Calculated properties

With r2SCAN+rVV10, we obtain for Rb3Y3NpSe8 (R-3m) a VB1–VB2 splitting in the spin channel of the VBM of 0.02 eV.
Calculations on Ag1 Co1 Sc2 (P4/mmm) with r2SCAN meta-GGA yield an interband imaginary permittivity ε″ at 0.5 eV of 34, an interband imaginary permittivity ε″ at 0.75 eV of 42, an interband imaginary permittivity ε″ at 1 eV of 22, an interband imaginary permittivity ε″ at 1.25 eV of 15, an interband imaginary permittivity ε″ at 1.5 eV of 14 and an interband imaginary permittivity ε″ at 2 eV of 13.
Calculations on Fe1 Mn5 O24 P6 (P1) with r2SCAN+U yield an average volume of manganese atoms by Bader partitioning of 8.7 Å3, an average volume of iron atoms by Bader partitioning of 7.5 Å3, an average volume of phosphorus atoms by Bader partitioning of 2.8 Å3 and an average volume of oxygen atoms by Bader partitioning of 15.0 Å3.
With r2SCAN meta-GGA, we obtain for Au1 C3 Nb4 (P63/mmc) an average volume per atom of 13.1 Å^3/atom.
With r2SCAN meta-GGA, we obtain for B1 Hf4 N2 (Cmcm) a worst-axis resistivity scaling figure of merit ρ0 × λ of 34.4 ×10⁻¹⁶ Ω m².
Calculations on Ba1 N1 Rh1 Si1 (P4/nmm) with r2SCAN meta-GGA (remark: metallic, and in good metals electrons carry most of the heat) yield a B/G ratio of 2.30, a speed of sound (longitudinal) of 5.15 km s⁻¹, a vt of 2.70 km s⁻¹, a mean sound velocity vm of 3.03 km s⁻¹, a Debye temperature TD of 341 K and a minimum lattice thermal conductivity κ_min of 0.84 W/(m·K).
Calculations on Fe2 Ge1 Mn1 (F-43m) with r2SCAN meta-GGA yield a L* (CIELAB colour) of 75, an a* of 3, a color parameter b* of 5 and a CIELAB chroma C* of 6.
Calculations on Mn1 N4 Sr1 Ta2 (Cmcm) with r2SCAN meta-GGA yield a mean Bader charge on strontium atoms of 1.45 e, a mean Bader charge on manganese atoms of 1.07 e, a mean Bader charge on tantalum atoms of 2.20 e and a mean Bader charge on nitrogen atoms of -1.73 e.
Calculations on Hf3ZrZnGa11 (P4mm) with r2SCAN meta-GGA yield a worst-axis resistivity scaling figure of merit ρ0 × λ of 39.2 ×10⁻¹⁶ Ω m².
Calculations on Bi1 Ca4 S2 (Cmcm) with HSE06 hybrid DFT yield a computed minimum direct energy gap of 0.88 eV and a computed band gap in the presence of spin-orbit coupling of 0.57 eV.
With r2SCAN meta-GGA, we obtain for Be1 Rh4 Si2 (P4/mmm) a ħω_p of 6.59 eV, a root-mean-square Fermi velocity of 8.58 ×10⁵ m/s, a ρλ of 10.2 ×10⁻¹⁶ Ω m², a minimum unscreened plasma frequency of 6.46 eV, a maximum plasma frequency of 6.65 eV and a ρ0λ along the best axis of 10.0 ×10⁻¹⁶ Ω m².
With r2SCAN meta-GGA, we obtain for Fe3PdN (Pm-3m) an average volume of iron atoms by Bader partitioning of 10.1 Å3, an average volume of palladium atoms by Bader partitioning of 17.8 Å3 and an average volume of nitrogen atoms by Bader partitioning of 8.7 Å3.
Calculations on N2 S1 Sn1 Zr4 (P-6m2) with r2SCAN meta-GGA yield a number of 4d electrons per zirconium atom in filled states of 2.8, a band center ε_4d − EF of occupied Zr states of -3.35 eV, a number of 5s electrons per tin atom in filled states of 1.4, a band center ε_5s − EF of occupied Sn states of -7.94 eV, a number of 5p electrons per tin atom in filled states of 2.8 and a band center ε_5p − EF of occupied Sn states of -3.29 eV.
With r2SCAN meta-GGA, we obtain for Hf2 P2 Sc1 (P4/mbm) an interband ε2 averaged over 800–2500 nm of 30.
With r2SCAN meta-GGA, we obtain for Cs2VO4H (Cmc21) a mh* along a of 4.0 m0, a c-axis hole effective mass of 14 m0 and a hole effective mass along [010] of 26 m0.
With r2SCAN meta-GGA, we obtain for As4 Ca3 Ni2 Zn2 (P-3m1) a B0 of 74 GPa.
With r2SCAN meta-GGA, we obtain for Al1 Pd4 Y1 Zn2 (R-3m) a mean Bader charge on yttrium atoms of 1.75 e, a mean Bader charge on palladium atoms of -1.03 e, a mean Bader charge on zinc atoms of 0.26 e and a mean Bader charge on aluminum atoms of 1.84 e.
With r2SCAN meta-GGA, we obtain for Ca1 Ni5 Sn3 (Cmcm) a hyperbolic bandwidth of 0.00 eV and an interband ε2 averaged over 800–2500 nm of 36.
With r2SCAN meta-GGA, we obtain for CaCuCrSe3 (P21/m) a computed band gap Eg of 0.30 eV.
Calculations on FrNaTe (P4/nmm) with r2SCAN shifted to the HSE06 gap with spin–orbit coupling yield a static refractive index n(0) of 2.12, an electronic dielectric constant of 4.48, a real refractive index (589 nm) of 2.29, a long-wavelength birefringence of 0.010, a birefringence (λ = 589 nm) of 0.004 and an optical absorption edge at 1 μm⁻¹ (direct transitions only) of 2.42 eV.
Calculations on Hf1 In1 Se2 (R3m) with r2SCAN+rVV10 yield an average volume per atom of 25.3 Å^3/atom.
With r2SCAN+rVV10, we obtain for F3 O1 Re1 (P42/mnm) a spectral reflectance R(λ) at 450 nm of 15 %, a spectral reflectance R(λ) at 550 nm of 36 %, a spectral reflectance R(λ) at 633 nm of 36 % and a spectral reflectance R(λ) at 650 nm of 36 %.
Calculations on Mn3(PO4)2 (P-1) with r2SCAN+U yield a VB1–VB2 splitting in the spin channel of the VBM of 0.04 eV.
With r2SCAN with spin–orbit coupling, we obtain for C13H12S2 (P21212) a valence-band spin splitting of 7 meV, a linear spin-splitting coefficient for holes of 0.08 eV Å and a conduction-band spin splitting of 0.00 meV.